Task: estimate the PET-OMAD-S (machine-learned potential) result for SrAg2S2 (I4/mmm) (remark: without LO-TO splitting).
Answer: top zone-centre optical mode 261 1/cm